According to r²SCAN, Ca4SiGe3 (Cm) has an average nearest-neighbor distance at the 15-coordinate Ca site of 3.502 Å.